Q: What does r2SCAN+rVV10 give for the W/o-Hf0.5Zr0.5O2/W stack in short circuit ((001)-oriented Pca2_1 film, (110)-oriented metal) (8 cation planes thick, ordered alloy, bcc W strained to fit the film, abrupt single-domain model, polarization counted from cubic fluorite, polarized from bottom to top, with one added O atom between cation planes 4 and 5 from the bottom, one per 79 Å², neutral cell, planes counted from the interface that the polarization points away from) (remark: not checked against measurements)?
A: The local density of states at the Fermi energy in cation plane 7 is 0.0086 per eV per cation and the local density of states at the Fermi energy in cation plane 8 is 0.22 per eV per cation.